Computed values

Within r²SCAN+SOC, Hf4Si2CN in P-3m1 is found to have a density of states within about 0.2 eV of the Fermi level of 0.333 states/eV per atom.
PtLi2Cu4 in I4/mmm was studied in GGA-PBEsol, where its volume equals 13 Å³/atom.
Within HSE, PdNiO2 in R-3m (-1% (0001) biaxial strain) is found to have a volume of 10 Å³/atom.
Within rVV10, Mo3NbN4 in I4/mmm is found to have a density of states within about 0.2 eV of the Fermi level of 0.721 states/eV per atom.